With RPBE//rev-vdW-DF2, we obtain for the reaction SiF* → F* + Si* on Si-terminated CoSi2(111) (remark: the saddle has no imaginary mode on a rigid slab) an Ea from the adsorbed reactant of 1.17 eV. Calculations on the reaction H2* → 2 H* on Si-terminated C54-TiSi2(111) precovered with 8.8 Si per nm² (1.36 nm² cell) with optB88-vdW//rev-vdW-DF2 (remark: the same calculation in rev-vdW-DF2 missed its lab check on clean surfaces' barriers; DFT didn't follow the whole path) yield an Ea from the adsorbed reactant of 0.87 eV, a reverse activation barrier from the separately adsorbed products of 1.19 eV and an ETS − E(gas-phase reactant) of 0.80 eV. With RPBE//rev-vdW-DF2, we obtain for CH3CH(ads) → CH3C(ads) + H(ads) on the Ni(111) surface an Ea from the adsorbed reactant of 0.18 eV. With optB88-vdW//rev-vdW-DF2, we obtain for CHCHCHCHCHCH(ads) → CHCHCHCHCHC(ads) + H(ads) on Al-terminated γ-TiAl(110) (remark: the same calculation in rev-vdW-DF2 missed its lab check) an Ea from the adsorbed reactant of 0.54 eV. With r²SCAN+rVV10//rev-vdW-DF2, we obtain for the ligand dissociation step Al(CH3CH(CH2)CH3)F_ads → AlF_ads + CH3CH(CH2)CH3_ads on the Al-terminated RuAl(100) slab (remark: the same calculation in rev-vdW-DF2 missed its lab check) an Ea from the adsorbed reactant of 1.04 eV. With r²SCAN+rVV10//rev-vdW-DF2, we obtain for Ni(PF3)2(ads) → Ni(PF3)(ads) + PF3(ads) on NiSi2(111) with Si termination (remark: the same calculation in rev-vdW-DF2 missed its lab check) an Ea from the adsorbed reactant of 0.94 eV. Calculations on the reaction Al(N(CH3)2)* → Al* + N(CH3)2* on Al/Ni-terminated NiAl(110) precovered with 6.4 O per nm² (simulation cell of 0.94 nm² in the surface plane) with optB88-vdW//rev-vdW-DF2 (remark: the same calculation in rev-vdW-DF2 missed its lab check on clean surfaces' barriers; the surface itself rearranges; the search may have missed a lower arrangement of the layer) yield an Ea from the adsorbed reactant of 1.36 eV, a reverse activation barrier from the separately adsorbed products of 0.67 eV and an ETS(covered) − ETS(clean), both relative to the gas phase of -0.57 eV. Calculations on C2H5(ads) → C2H4(ads) + H(ads) on the Ru(0001) surface with optB88-vdW//rev-vdW-DF2 (remark: the same calculation in rev-vdW-DF2 missed its lab check) yield an Ea from the adsorbed reactant of 0.33 eV. With optB88-vdW//rev-vdW-DF2, we obtain for SiBrCl(a) → SiBr(a) + Cl(a) on the Si-terminated (10-12) face of NbSi2 (remark: the same calculation in rev-vdW-DF2 missed its lab check) an Ea from the adsorbed reactant of 0.24 eV. With optB88-vdW//rev-vdW-DF2, we obtain for the reaction MoF2* → MoF* + F* on Mo(110) precovered with 6.2 I per nm² (1.12 nm² cell) (remark: the same calculation in rev-vdW-DF2 missed its lab check on clean surfaces' barriers; the saddle has no imaginary mode on a rigid slab) an Ea from the adsorbed reactant of 0.49 eV, a reverse activation barrier from the separately adsorbed products of 0.66 eV and an ETS(covered) − ETS(clean), both relative to the gas phase of 0.91 eV. With optB88-vdW//rev-vdW-DF2, we obtain for the dissociation step Mo(NH3)Cl2(ad) → MoCl2(ad) + NH3(ad) on β-Mo2N(001) with mixed Mo/N termination (remark: the same calculation in rev-vdW-DF2 missed its lab check) an Ea from the adsorbed reactant of 0.84 eV. With optB88-vdW//rev-vdW-DF2, we obtain for the surface reaction CoF(ads) → Co(ads) + F(ads) on Co(0001) (remark: the same calculation in rev-vdW-DF2 missed its lab check) an Ea from the adsorbed reactant of 0.64 eV.